Calculated properties

Q: What does r²SCAN give for Mo at the Mg position in MgZn3Se4 (P-43m) (chemically ordered alloy) (remark: the spin is unsure)?
A: The m_loc(Mo), q = 0, PAW-sphere projection is 3.10 Bohr magnetons and the m_loc(Mo), q = -1, PAW-sphere projection is 3.67 Bohr magnetons.

Task: estimate the r2SCAN+rVV10 result for Mn3 supported on trimethylsilylated α-cristobalite SiO2(101) with OSiMe3 and OH surface densities of 2.4 and 2.4 nm⁻², respectively (minimum-energy configuration found, non-reacted with the surface) (remark: this method missed its lab check; an atom lies within the surface; may include a change of the surface itself; includes the cost of raising sunken adatoms to the surface; rests on an intact structure that is metastable against reacting with the surface; its magnetic state differs between methods).
Answer: energy per atom to break the cluster up completely into isolated adatoms on the surface 0.61 eV and dissociation energy for loss of one atom as an isolated adatom 1.20 eV

Q: What does rev-vdW-DF2 give for IrCl3 on CH3/Ir(111) at a precoverage of 7.8 CH3/nm² (surface cell area 1.03 nm²)?
A: The nearest-neighbour distance from adsorbate Ir to surface Ir is 2.57 Å, the shortest adsorbate-to-substrate Cl–Ir bond distance is 2.34 Å and the maximum Ir-Cl bond length within the adsorbate is 2.32 Å.

Q: What does HSE give for an As dangling bond (backed by two Ga) near the interface of Al2O3 on As-terminated GaAs(001) (0.7 Å into the GaAs from interface 1, the upper As-terminated (001) face of GaAs against Al2O3, total charge 0, reaction: As-H + H′2 → As-H′ + HH′) (remark: one path at one site in one model; an end point may not be fully relaxed; the path dips below its start; not checked against measurements)?
A: The reaction energy is -0.02 eV.

Q: What does r²SCAN give for a Ga atom (bonded to 4 O at 1.79 to 1.91 Å) (the lower in coupling of 2 such) in non-crystalline In-Ga oxide of metal composition In:Ga = 1:5 (non-defective cell, melt-quench realization 4) (remark: such values missed their lab check; a learned potential made the glass)?
A: The ⁷¹Ga quadrupolar coupling constant C_Q is 20.2 MHz and the EFG asymmetry parameter η is 0.61.

Task: estimate the r2SCAN+rVV10 result for polar orthorhombic (Pca21) Hf0.75Zr0.25O2 with Ba on 6.25% of the cation sites and compensating vacancies on 3.12% of the O sites (0 GPa, Hf23Zr7Ba2O62 quasirandom supercell, single configuration).
Answer: average Bader charge of Ba 1.53 e, average Bader charge of Hf 2.72 e, average Bader charge of Zr 2.67 e and average Bader charge of O -1.36 e

Task: estimate the RPBE//r2SCAN+rVV10 result for the reaction SiH3Cl(g) → SiH3* + Cl* (dissociative adsorption) at two top atoms that face each other across a trough (bare Si and bare Si) on otherwise H-covered Si(110) (1.25 nm² cell) (remark: r2SCAN+rVV10 missed its lab check on barriers).
Answer: energy barrier measured from the adsorbed state 0.59 eV, energy of the transition state above the separated reactants 0.74 eV, reverse activation energy 2.37 eV and Ea,overall (largest energy increase from any state to a later one) 0.74 eV

Task: estimate the r2SCAN molecular dynamics result for the recoil ejection of HfBr2 from the surface of reconstructed clean monoclinic HfO2(001) after O → 2 Br replacement at a density of 2.8 per nm² (HfBr2 kicked as a unit along the outward surface normal, shared ligands included, bound by 3 Hf-O and 2 Br-Hf bonds, Hf 2.47 Å below the topmost atom, 1.06 nm² supercell, T = 0 K) (remark: not checked against measurements).
Answer: estimated residual outward kinetic energy of HfBr2O after escape, for a recoil energy of 12.62 eV 1.40 eV and estimated residual outward kinetic energy of HfBr2O after escape, for a recoil energy of 21.03 eV 10.07 eV

Task: estimate the RPBE on rescaled rev-vdW-DF2 geometries result for one Nb atom replacing one Si atom 5.6 Å under the Si-terminated (021) face of ZrSi2 (axes labelled so that c < a < b, relaxed Nb sits off its lattice site) (remark: the same calculation in rev-vdW-DF2 missed its lab check on pure metals).
Answer: substitution energy E_sub (Nb on the Si site, elemental solid reference states) 1.61 eV

Task: estimate the optB88-vdW//rev-vdW-DF2 result for the elementary step CH3C(CH)O* → CH2C(CH)O* + H* on the Al/Cu-terminated η2-CuAl(001) surface, with cell axes ordered b < c < a (remark: the same calculation in rev-vdW-DF2 missed its lab check).
Answer: ETS − EIS, with the adsorbed reactant as initial state 1.36 eV

Task: estimate the LAK with a full core hole on r2SCAN geometries result for an O atom (neighbours Ga at 1.84 Å (which has 4 O), Ga at 1.86 Å (4 O), Zn at 2.02 Å (4 O)) in amorphous Ga-Zn oxide (Ga:Zn = 1:1) (defect-free, quenched sample 2, 1 eV broadening, energy scale calibrated to ZnO's measured peak) (remark: not checked against measurements; a learned potential made the glass).
Answer: O K-edge XANES peak height (absolute cross section, peak 1 of 3) 1.10 Mb, σ_peak (O K-edge, 2nd of 3 peaks) 1.03 Mb and O K-edge NEXAFS cross section at the 3rd of 3 maxima 0.35 Mb

Q: What does binary-encounter-Bethe (BEB) theory on G0W0 levels//ωB97X-D3(BJ) give for gaseous In(Me-amd) (name: (N,N'-dimethylacetamidinato)indium) (remark: not checked against measurements)?
A: The E(σ_max) for electron-impact ionization is 73 eV.

Task: estimate the LAK on r2SCAN geometries result for an O atom (bonded to 3 In and 1 Ga; 3.56 Å from the defect) at an O vacancy with one H 2.6 Å away (charge -1; as H on metal; the missing O was bonded to 1 In, 1 Ga and 1 Zn; the metals nearest to the vacant site are In at 1.5 Å, Ga at 1.6 Å, Ga at 2.6 Å, Ga at 3.5 Å and Ga at 3.6 Å) in non-crystalline InGaZnO4 (remark: such values missed their lab check; a learned potential made the glass; the structure isn't a minimum in HSE06; metals trap two of the electrons, and in HSE06 such forms are almost never as stable as charge +1).
Answer: electric quadrupole coupling constant C_Q of the O-17 nucleus -2.17 MHz

Task: estimate the r²SCAN result for an In atom (bonded to 6 O; 3.53 Å from the defect) at an O vacancy (charge 0; the missing O was bonded to 4 In; nearest metals In at 2.0 Å, In at 2.2 Å, In at 2.5 Å, In at 2.5 Å and In at 3.4 Å) in non-crystalline In2O3 (remark: such values missed their lab check, which had only other elements; a learned potential made the glass; it may ionize in a larger cell).
Answer: ¹¹⁵In NMR quadrupolar coupling parameter C_Q -196 MHz and EFG asymmetry parameter η 0.05

Task: estimate the HSE06 on r2SCAN geometries result for C2/m β-Ga2O3 with 4.17% V-for-Ga substitution (1.6×10²¹ dopants per cm³) (periodically repeated neutral dopants, site with 6 O neighbors and point symmetry m, r2SCAN lattice constants of the pristine host, no SOC) (remark: not checked against measurements).
Answer: average energy above EV of the second-lowest majority-spin V d-derived level in the CB 7.17 eV, lower edge of the second-lowest majority-spin V d resonance in the conduction band relative to the valence band maximum 6.81 eV, upper band edge of the 2nd-lowest V d level (majority spin) in the CB above the VB edge 7.56 eV, filling of the second majority-spin V d level counted up from the lowest, in the conduction band 0.0 % and second-lowest majority-spin V d conduction-band level weight on V 54 %

Task: estimate the transition-state theory on r2SCAN+rVV10 with PBEsol's prefactor result for a single Sb adatom at an A step (with a square microfacet) of Rh(111) (remark: this method missed its lab check on barriers; the slab's magnetism may be an artefact).
Answer: ledge-diffusion hop rate per path along the step bottom at 25 °C 1200 s⁻¹, ledge-diffusion hop rate per path along the step bottom at 100 °C 93000 s⁻¹, ledge-diffusion hop rate per path along the step bottom at 250 °C 1.3e+07 s⁻¹ and ledge-diffusion hop rate per path along the step bottom at 400 °C 2e+08 s⁻¹

Task: estimate the r2SCAN ΔSCF result for a metal with a share of the trapped electrons at an O vacancy (charge 0) in non-crystalline Ga-Zn oxide of metal composition Ga:Zn = 1:2 (remark: not checked against measurements; a learned potential made the glass; some sites include a lasting rearrangement of the glass).
Answer: mean Ga 2p core-level binding-energy shift over 27 Ga sites (relative to the Ga mean in the defect-free film) -0.36 eV, minimum Ga 2p core-level shift (CLS) across 27 Ga sites, referenced to the mean Ga binding energy in the defect-free film -1.09 eV, Ga 2p binding energy minus its mean over Ga atoms in the defect-free film, highest of 27 sites where the atom in question is Ga 0.07 eV, dispersion (1 s.d.) of gallium 2p core-level shifts among the 27 such sites occupied by gallium 0.28 eV, ΔEB(Ga 2p) relative to the Ga average in the defect-free film (mean of the 24 sites coordinated to 3 O) -0.40 eV and ΔEB(Ga 2p) relative to the Ga average in the defect-free film (mean of the 3 sites coordinated to 4 O) -0.05 eV

Task: estimate the HSE result for an O atom (bonded to 2 Si at 1.61 Å with an angle of 139°; 5.4 Å into the amorphous SiO2 from the interface) in a stack of SiO2 on 3C-SiC(001) (remark: one small model of the interface).
Answer: ground-state intrinsic atomic orbital charge q_IAO of O -0.94 e

Q: What does PBEsol ΔSCF on r2SCAN geometries give for an O atom (bonded to 2 Hf at 2.03 to 2.17 Å and 1 Ti at 2.15 Å; bonded to the added Ti; 4.3 Å into the amorphous HfO2 from the electrode's outer plane) at Ti on Hf's site (2.1 Å into the amorphous HfO2 from the electrode's outer plane) in a stack of amorphous HfO2 between TiN(001) electrodes (remark: atoms' shifts narrowly missed their lab check; one small model of the interface; the stack has a lower, rebuilt form)?
A: The ΔEB(O 1s) relative to the same atom in the defect-free system is -0.48 eV, the contribution of initial-state effects to the oxygen 1s XPS shift compared with the same atom without the defect is -0.33 eV and the O 1s ΔBE, final-state part (with defect minus without, same atom) is -0.15 eV.

Task: estimate the PBEsol + Kubo-Greenwood result for Sn randomly substituted for Al in aluminum (Fm-3m) (12.0 defects per 100 lattice sites, static lattice, directionally averaged).
Answer: residual resistivity ρ0 3.5 μΩ-cm and ρ_res/c (c = defect concentration) 0.29 μΩ cm per % of sites

Task: estimate the PBEsol on r2SCAN+rVV10 geometries result for a shorted capacitor of tetragonal (P4mm) PbZr0.5Ti0.5O3 (001) between Al(001) electrodes (16 cation planes thick, ending in (Zr,Ti)O2 below and PbO above, ordered alloy, fcc Al strained to fit the film, abrupt single-domain model, polarized away from the top interface) (remark: not checked against measurements).
Answer: E⊥ in the film (normal to the film plane, negative if opposing P) -1.8 MV/cm

Q: What does r2SCAN+rVV10 on rev-vdW-DF2 geometries give for an ordered monolayer of the alkyne C20H38 (R-C≡CH → RCC* + ½ H2, R = octadecyl) on bare Ag(111) (remark: not checked against measurements; a small difference, which magnifies errors)?
A: The reaction energy per additional molecule as coverage goes from 3.97 to 4.63 nm⁻² (negative if favourable) is -1.9 eV and the reaction energy per additional molecule as coverage goes from 4.63 to 5.56 nm⁻² (negative if favourable) is -1.6 eV.

Task: estimate the optB86b-vdW on r2SCAN geometries result for Na migration by the vacancy mechanism in VN (P-6m2) (on V's site, paired with a vacancy of V) (remark: not checked against measurements; a structure wasn't relaxed in its final electronic state; activation energies built on it missed their lab check).
Answer: Em in the (001) plane 2.63 eV, upper bound on the migration barrier for three-dimensional diffusion 3.02 eV and E_saddle,max (solute hops) − E_min (solute–vacancy pair) 0.53 eV

Task: estimate the r²SCAN result for Fe on Ga's site next to a vacancy of N in wurtzite GaN (P63mc) (net spin 5 μB at charge +1 and 4 μB at charge 0) (remark: the carrier changes its orbital on the way; from an extrapolated curve; such barriers missed their lab check, and real ones can be far lower).
Answer: classical activation energy for electron capture at charge +1, from the CC diagram 0.22 eV

Task: estimate the rev-vdW-DF2//r2SCAN+rVV10 result for the etch step (*N)SiF3 + PF3(g) → *N(PF2) + SiF4(g) (PF3 breaking the last Si-N back bond; once the site has reacted with 2 HF) on β-Si3N4(0001) with 6.0 × 10¹⁴ NH2/cm² and 6.0 × 10¹⁴ NH/cm² (1.50 nm² surface cell) (remark: r2SCAN+rVV10 missed its lab check on barriers).
Answer: activation energy Ea with respect to the adsorbed reactant state 1.75 eV, ΔETS vs. isolated reactants 1.46 eV, reverse activation barrier measured from an intermediate state 1.79 eV and overall activation barrier including desorption (largest uphill energy difference from any state to a later one) 1.75 eV

Q: What does optB86b-vdW on r2SCAN geometries give for Sb on Al's site in NbAl3 (I4/mmm) (the lowest of the inequivalent sites, rich limits set by the pure elements or spontaneous vacancies, ignoring other compounds) (remark: not checked against measurements)?
A: The solution energy of Sb under Nb-rich conditions, relative to bulk Sb is 0.63 eV and the solution energy of Sb under Al-rich conditions, relative to bulk Sb is 1.19 eV.

Task: estimate the detailed balance with unit sticking on optB88-vdW//rev-vdW-DF2 result for Al(N(CH3)2)F2 on an Al-terminated D0₂₃-ZrAl3(110) slab (remark: the same calculation in rev-vdW-DF2 missed its lab check on binding energies).
Answer: log10 k_des (s⁻¹) at 200 °C -9.6, log10 k_des (s⁻¹) at 300 °C -4.8 and log10 k_des (s⁻¹) at 400 °C -1.4

Q: What does r2SCAN+rVV10 on r2SCAN geometries give for cleavage along a (0001) plane decorated with H interstitials in silicon carbide (P6_3mc) (4H, guest density 6.1 H per nm², i.e. 1 per 2 primitive cells of the plane, neutral cell, separation between atomic planes 1.89 Å apart, exposing Si on one side and C on the other) (remark: not checked against measurements; may depend on the slab's thickness)?
A: The change in rigid work of separation per H atom relative to the pure crystal is -4.33 eV.

Q: What does PBEsol on rescaled r2SCAN geometries give for a freestanding 0.42-nm-thick (01-12)-oriented thin film of Pt2Al3 (P-3m1) (6-atomic-layer-thick film)?
A: The density of states at the Fermi level is 0.461 states/(eV atom).

Q: What does r²SCAN give for an In atom (bonded to 7 O at 2.06 to 2.52 Å) in amorphous In-Ga oxide (In:Ga = 2:1) (defect-free, quenched sample 7) (remark: such values missed their lab check, which had only other elements; a learned potential made the glass)?
A: The ¹¹⁵In NMR quadrupolar coupling parameter C_Q is -163 MHz and the EFG asymmetry parameter η is 0.83.

Q: What does r2SCAN+rVV10 give for CoCp2 adsorbed on bare Ta(110) (intact molecule, surface coverage 0.81 nm^-2) (remark: partly dissociated, with a bond stretched by over 18%; at best metastable, as a reacted form is lower in r2SCAN+rVV10)?
A: The Bader charge on the adsorbate (net, positive for electron loss) is -3.51 e, the adsorption-induced work function change is -1.33 eV and the absolute Hirshfeld spin moment of the adsorbate is 0.00 Bohr magnetons.

Task: estimate the binary-encounter-Bethe (BEB) theory on G0W0 levels//ωB97X-D3(BJ) result for gaseous SF4 (name: sulfur tetrafluoride) (remark: this method missed its lab check).
Answer: peak electron-impact total ionization cross section (TICS) 7.39 Å²